Computed values

ωB97M-V/SMD//B3LYP-D4 run on W-O bond breaking by HF(aq) in WO3 modeled as a WO2(OH)-OWO2OH cluster, 3 further explicit waters, etchant at 1 mol/L, a path on which the metal first binds the new group (remark: this method missed its lab check; includes the metal's uptake of water; the metal may hold too few waters; forms with a further bridge, which can be much lower, were left out) finished: free energy of the pre-reaction complex with respect to the isolated reactants at 25 °C = -12.6 kJ mol⁻¹, relative Gibbs energy ΔG of the intermediate (bond uncleaved, incoming non-water group bound to the metal, 25 °C, separated reactants as zero) = -51.5 kJ mol⁻¹, G(TS2) − G(separated reactants) for the W–O bond-breaking step at 25 °C = -4.9 kJ mol⁻¹, product-complex free energy at 25 °C, referenced to the free reactants = -7.2 kJ mol⁻¹
LAK on r2SCAN geometries run on a-InGaZnO4 obtained at a quenching rate of 3 K ps⁻¹, O atom (bonded to 2 In and 1 Ga; 3.70 Å from the defect) at an O vacancy holding two H (charge +2; as one H on metal and a hydroxyl; the missing O was bonded to 3 Ga; nearest metals Ga at 1.6 Å, Ga at 2.1 Å, Ga at 2.7 Å, Ga at 2.9 Å and In at 3.4 Å) (remark: such values missed their lab check; a learned potential made the glass; includes a lasting rearrangement of the glass) finished: NQCC C_Q for ¹⁷O = 4.04 MHz
RPBE//rev-vdW-DF2 run on AlH(CH3)2 on Al-terminated gamma-TiAl(110) (remark: the same calculation in rev-vdW-DF2 missed its lab check on binding energies) finished: adsorption free energy in the harmonic approximation at 200 °C and 10 Pa = 0.51 eV, adsorption free energy in the harmonic approximation at 300 °C and 10 Pa = 0.78 eV, adsorption free energy in the harmonic approximation at 400 °C and 10 Pa = 1.06 eV
RPBE on rescaled r2SCAN geometries run on RuAl [Pm-3m], freestanding 0.63 nm (110) film, 3 atomic layers, with 7.9 H atoms/nm² adsorbed in an ordered layer on the top face (remark: this method missed its lab check on elements' work functions) finished: mean work function φ (upper and lower surfaces) = 4.66 eV
scalar-relativistic CCSD(T) run on neutral Ar atom interacting with a neutral As atom in vacuum, lowest electronic state found, relative to the separate atoms (remark: not checked against measurements) finished: E_int at R = 0.4 Å = 2141.8 eV, E_int at R = 0.45 Å = 1581.9 eV, E_int at R = 0.5 Å = 1158.5 eV, E_int at R = 0.6 Å = 633.5 eV, E_int at R = 0.7 Å = 378.7 eV, E_int at R = 0.8 Å = 243.5 eV
optB88-vdW//r2SCAN+rVV10 run on clean ruthenium (0001) surface, inhibitor layer of hexanethiol (bound by HexSH → C6H13S* + ½ H2), 1.57 nm² cell (remark: r2SCAN+rVV10 missed its lab check on layers' densities and losses) finished: reaction energy per added molecule from 3.8 to 4.4 per nm² = -2.62 eV, reaction energy per added molecule from 4.4 to 5.1 per nm² = -2.04 eV, reaction energy per added molecule from 5.1 to 5.7 per nm² = -2.10 eV, reaction energy per added molecule from 5.7 to 6.3 per nm² = 0.06 eV
optB88-vdW//r2SCAN+rVV10 run on amorphous SiO2 with 4.1×10¹⁴ OH/cm², reaction O-H* + Hf(NMe2)4 → O-Hf(NMe2)3* + HNMe2 (Hf(NMe2)4 = tetrakis(dimethylamido)hafnium) at a full inhibitor layer of methanesulfonic acid (bound by MeSO3H + OH* → CH3SO3* + H2O; 3.4 per nm²), less one molecule per cell,, 1.45 nm² cell (remark: not checked against measurements; an unconfirmed saddle; one patch of a glass that a learned potential made; the slab has a lower form) finished: transition-state energy relative to the separated reactants = -1.13 eV, transition-state energy relative to the adsorbed state = -0.11 eV
r2SCAN+rVV10 run on a free-standing (100) film of 6 cation layers cut from brookite (Pbca) TiO2, indexed on a 9.2 × 5.4 × 5.1 Å cell, with 1 × (3 O replaced by 2 N) on each face per 28 Å² cell (remark: not checked against measurements; the k-mesh can miss a band edge) finished: electron affinity from the bulk CBM, averaged over both surfaces = 3.99 eV